First-principles data

Cd3SSe2 [P63mc], neutral Cd interstitial, 48-atom cell, from the pure elements by optB88-vdW (remark: doubtful: it includes the strain energy of another functional's geometry) => defect formation energy 1.75 eV
cubic Sr [#229], neutral H in an interstitial position (H$_{\mathrm{i}}$), 32-atom cell, from the pure elements by MACE-MPA-0 (machine-learned potential) => defect formation energy -0.70 eV
rhombohedral Mg$_2$NiCu$_3$ intermetallic [#166], neutral Mg-site vacancy (V$_{\mathrm{Mg}}$), 24-atom cell, from the pure elements by SevenNet-l3i5 (machine-learned potential) => defect formation energy 1.67 eV
Zr2Ti4MoN7 [P-1], neutral N vacancy (next to 1 Mo, 4 Ti and 1 Zr), 42-atom cell, from the pure elements by DFT (PBEsol) => defect formation energy 2.52 eV
SrHfZr2N4 [R3m], neutral Sr vacancy, 32-atom cell, from the pure elements by OFR2 (remark: doubtful: it includes the strain energy of another functional's geometry) => defect formation energy 1.26 eV
tetragonal ScPdNi$_2$ intermetallic [#123], neutral Ni-site vacancy (V$_{\mathrm{Ni}}$), 32-atom cell, from the pure elements by DFT (PBEsol) => defect formation energy 1.24 eV
Hf2Zr2MoC5 [R3m], neutral Zr vacancy (site 2 of 2), 30-atom cell, from the pure elements by PET-MAD-S 1.6 (machine-learned potential) => defect formation energy 8.87 eV
monoclinic Ag$_8$Al$_3$ intermetallic [#12], neutral Ag-site vacancy (V$_{\mathrm{Ag}}$) (site 2 of 4), 33-atom cell, Al-rich by MS1 (remark: doubtful: it includes the strain energy of another functional's geometry) => defect formation energy 0.70 eV
tetragonal SrPd$_2$GeP [#107], neutral Ge-site vacancy (V$_{\mathrm{Ge}}$), 25-atom cell, from the pure elements by hybrid DFT (HSE06) (remark: doubtful: it includes the strain energy of another functional's geometry) => defect formation energy 0.99 eV
orthorhombic radium silver tin sulfide (RaAg$_2$SnS$_4$) [#23], neutral S-site vacancy (V$_{\mathrm{S}}$), 32-atom cell, from the pure elements by DFT (r2SCAN) => defect formation energy 1.77 eV
cubic copper niobium oxide (Cu$_6$NbO$_8$) [#225], neutral O-site vacancy (V$_{\mathrm{O}}$), 30-atom cell, from the pure elements by DFT (PBEsol) => defect formation energy 1.34 eV
MgO [Ibam], neutral O vacancy (site 1 of 3), 48-atom cell, Mg-rich by DFT (PBEsol) => defect formation energy 0.95 eV
tetragonal Sr$_2$Au$_4$InGa$_3$ intermetallic [#115], neutral Au-site vacancy (V$_{\mathrm{Au}}$) (site 1 of 3), 30-atom cell, from the pure elements by DFT (PBEsol) => defect formation energy 1.21 eV
trigonal TaSn$_4$S$_7$Se$_3$ [#156], neutral Sn-on-Se antisite defect (Sn$_{\mathrm{Se}}$) (site 2 of 3), 45-atom cell, from the pure elements by rVV10 => defect formation energy 0.29 eV
tetragonal IrCo$_{14}$Pt intermetallic [#123], neutral Co-site vacancy (V$_{\mathrm{Co}}$) (site 1 of 5), 32-atom cell, from the pure elements by PET-OMat-S (machine-learned potential) => defect formation energy 1.81 eV
tetragonal Sr$_8$PtBi$_5$ intermetallic [#82], neutral Sr-site vacancy (V$_{\mathrm{Sr}}$) (3-fold site), 28-atom cell, from the pure elements by DFT (PBEsol) (remark: doubtful: a reported test of magnetic order or of stability may not show what is said of it) => defect formation energy 2.47 eV
monoclinic zirconium gold carbide (Zr$_2$AuC) [#11], neutral Au-site vacancy (V$_{\mathrm{Au}}$), 32-atom cell, from the pure elements by hybrid DFT (HSE06) (remark: doubtful: it includes the strain energy of another functional's geometry) => defect formation energy 2.07 eV
Sc2ZrO [Cmmm], neutral Sc vacancy, 36-atom cell, from the pure elements by r2SCAN+rVV10 => defect formation energy 2.49 eV
LaYRh2Ge4 [C2/m], neutral Ge interstitial, 32-atom cell, from the pure elements by DFT (r2SCAN) => defect formation energy 0.95 eV
rhombohedral ordered GaP$_{0.625}$Sb$_{0.375}$ [#146], neutral native P interstitial (P$_{\mathrm{i}}$), 32-atom cell, from the pure elements by TM (remark: doubtful: it includes the strain energy of another functional's geometry) => defect formation energy 1.71 eV
monoclinic lanthanum lutetium oxide (La$_3$LuO$_6$) [#6], neutral O-site vacancy (V$_{\mathrm{O}}$) (site 2 of 6), 30-atom cell, from the pure elements by hybrid DFT (HSE06) => defect formation energy 6.70 eV
hexagonal SrIr$_6$SiAs$_3$ [#187], neutral As-site vacancy (V$_{\mathrm{As}}$), 33-atom cell, from the pure elements by DFT (PBEsol) => defect formation energy 2.54 eV
tetragonal Hf$_4$NiAl intermetallic [#97], neutral Hf-on-Ni antisite defect (Hf$_{\mathrm{Ni}}$), 24-atom cell, from the pure elements by DFT (r2SCAN) => defect formation energy 1.79 eV
monoclinic ordered Sn$_{0.375}$Si$_{0.625}$ [#6], neutral O in an interstitial position (O$_{\mathrm{i}}$), 32-atom cell, Sn-rich by DFT (PBEsol) => defect formation energy -2.81 eV